First-principles data

Within PET-MAD-S 1.6 (machine-learned potential), Pb$_2$SnS$_2$Te (P3m1, no. 156) is found to have an incompressibility of 49 GPa.
Within DFT (PBEsol), MoCu$_6$Zn (P4/mmm, no. 123) is found to have an incompressibility of 170 GPa.
Within DFT (PBEsol), In$_5$GaAs$_2$Sb$_4$ (C2, no. 5) is found to have an incompressibility of 48 GPa.
Ta$_2$Ni$_3$Rh (R-3m, no. 166) was studied in SevenNet-l3i5 (machine-learned potential), where its incompressibility equals 222 GPa.
Within rVV10, HfIn$_2$N$_2$ (Pm, no. 6) is found to have an incompressibility of 62 GPa.
ScAgTe$_2$ (P-42$_1$m, no. 113) was studied in PET-OMAD-S (machine-learned potential), where its incompressibility equals 51 GPa.
MoNiAl2 (Fm-3m) was studied in DFT-LDA, where its incompressibility equals 183 GPa.
Hf$_4$BN (Cmmm, no. 65) was studied in DFT (PBEsol), where its incompressibility equals 174 GPa.
Within DFT (PBEsol), Fr2K2Br3Cl (Pm) is found to have an incompressibility of 14 GPa.
BaSrAsBr (R3m, no. 160) was studied in PET-OMAD-S (machine-learned potential), where its incompressibility equals 25 GPa.
Ba$_2$ScTaO$_6$ (P4/mmm, no. 123) was studied in MACE-MPA-0 (machine-learned potential), where its incompressibility equals 144 GPa.
Zr$_2$CuAs$_4$ (P-4m2, no. 115) was studied in MACE-MPA-0 (machine-learned potential), where its incompressibility equals 120 GPa.
Within PET-MAD-S 1.6 (machine-learned potential), GaAl$_2$As$_2$Bi (I-4m2, no. 119) is found to have an incompressibility of 58 GPa.
Zr2TiAu (P4/mmm) was studied in DFT (r2SCAN), where its incompressibility equals 120 GPa.
Ag$_2$CuAl$_4$ (P4/mmm, no. 123) was studied in PET-MAD-S 1.6 (machine-learned potential), where its incompressibility equals 99 GPa.
Within DFT (PBEsol), TiV2Mn3 (P4/mmm) is found to have an incompressibility of 234 GPa.
Within DFT (PBEsol), Hf2FeRh (P4/mmm) is found to have an incompressibility of 185 GPa.
Na3Sc2AlSb3H3 (R3) was studied in PET-MAD-S 1.6+D3(BJ) (machine-learned potential) (remark: doubtful: the cell is unstable against strain in DFT), where its incompressibility equals 40 GPa.
Pd$_6$In$_3$Mg$_2$Ga (Cmmm, no. 65) was studied in DFT (PBEsol), where its incompressibility equals 130 GPa.
Within hybrid DFT (HSE06), Zn$_2$Ge (Fm-3m, no. 225) is found to have an incompressibility of 68 GPa.
Ni4SeO3 (I-42m) was studied in DFT (PBEsol), where its incompressibility equals 158 GPa.
AgCu5 (P-62m) was studied in DFT (PBEsol), where its incompressibility equals 155 GPa.
Within PET-OMat-S (machine-learned potential), NbTi3Sb2P2 (P3m1) is found to have an incompressibility of 118 GPa.
Within PET-MAD-S 1.6 (machine-learned potential), Rb2Li2SeTe (P4mm) is found to have an incompressibility of 22 GPa.
Within SevenNet-0 (machine-learned potential), Pd$_2$Ni$_4$ZnCd$_5$ (I4/mmm, no. 139) is found to have an incompressibility of 121 GPa.
Within DFT (PBEsol), W$_4$NbMo$_3$ (Cm, no. 8) is found to have an incompressibility of 289 GPa.
HfSi$_3$O$_8$ (Immm, no. 71) was studied in DFT (PBEsol), where its incompressibility equals 264 GPa.
Ta$_3$Ti$_5$ (P4/mmm, no. 123) was studied in DFT (PBEsol) (remark: doubtful: it relaxed to a cell whose proportions differ from the given one's by over 8%), where its incompressibility equals 141 GPa.
NbMoNiAl (F-43m) was studied in hybrid DFT (HSE06), where its incompressibility equals 193 GPa.
Within PET-OMAD-S (machine-learned potential), Ba$_2$AuAs (R-3m, no. 166) is found to have an incompressibility of 25 GPa.
Within PET-MAD-S 1.6 (machine-learned potential), CaScPt$_2$Ga$_2$ (P-3m1, no. 164) is found to have an incompressibility of 81 GPa.
VSi$_2$I$_6$ (C2/m, no. 12) was studied in rVV10, where its incompressibility equals 21 GPa.